Q: What does r2SCAN give for the Ru_{i} defect in Si2CN4 (silicon carbodiimide nitride) (Aea2, No. 41) (remark: the spin is unsure; a lower state may be missing)?
A: The unpaired electrons (charge +3) is 1, the unpaired electrons (charge +1) is 1, the unpaired electrons (charge 0) is 0.0, the unpaired electrons (charge -2) is 0.0, the unpaired electrons (charge -3) is 1 and the unpaired electrons (charge -4) is 0.0.

Q: What does r2SCAN give for Au on In's site in InAlP2 (P-4m2) (remark: the spin is unsure)?
A: The unpaired electrons (charge +1) is 1, the unpaired electrons (charge -1) is 1, the unpaired electrons (charge -2) is 0.0, the local moment on the Au atom (charge +1, in its PAW sphere) is 0.14 μB and the local moment on the Au atom (charge -1, in its PAW sphere) is 0.18 μB.